Crystal  Space group  Case  Functional  Remark  Thermoelectric power (TEP) at 300 K with doping of 1e+18 per cubic centimetre [μV/K]  Thermoelectric power (TEP) at 300 K with doping of 1e+19 per cubic centimetre [μV/K]  Thermoelectric power (TEP) at 300 K with doping of 1e+20 per cubic centimetre [μV/K]  Thermoelectric power (TEP) at 300 K with doping of 1e+21 per cubic centimetre [μV/K]
hexagonal Ca4Cu3Zn2P5  #194  n-type conduction  r2SCAN+SOC  The undoped crystal's own electrons and holes change the coefficient by 10 μV/K or more up to 10¹⁹ per cm³ at 300 K, up to 10²⁰ at 600 K and up to 10²⁰ at 900 K, and the second set's often at heavier doping and lower temperature too. Those values, of which some even have their sign reversed, hang on the gap, and on giving electrons and holes the same relaxation time. r2SCAN usually makes a gap too narrow. HSE06 gives these bands a gap of 0.59 eV  80  -142  -181  -62